* amorphous Ga-Zn oxide (Ga:Zn = 5:1), metal atom (of those within 4 Å) whose 1s level changes most at interstitial H (charge +1): r²SCAN (remark: such values missed their lab check; a learned potential made the glass; some sites include a lasting rearrangement of the glass) mean absolute ⁶⁷Zn quadrupolar coupling constant C_Q over 4 sites where that atom is Zn 30.4 MHz, unsigned ⁶⁷Zn QCC (C_Q), min. over 4 Zn sites 13.7 MHz, largest absolute ⁶⁷Zn NQCC (C_Q) of 4 sites with Zn in that position 45.7 MHz, 1σ width of the distribution of zinc-67 quadrupolar coupling (C_Q) magnitudes over 4 Zn sites 16.5 MHz, mean absolute ⁷¹Ga quadrupolar coupling constant C_Q over 4 sites where that atom is Ga 16.0 MHz, ⁷¹Ga QCC magnitude (C_Q), min. of 4 sites where the metal is Ga 10.0 MHz
* reaction [TeO(HO₂)(OH)₄]⁻ + H₂O₂ ⇌ [TeO(HO₂)₂(OH)₃]⁻ + H₂O in aqueous solution, ligand, in any protonation state: peroxide: PBE0-D3(BJ)/SMD//B3LYP-D4 with 12 explicit outer waters (remark: not checked against measurements, and ωB97M-V/SMD's mean absolute error on binding constants is 1.8 log units) log10 equilibrium constant (25 °C) 1.9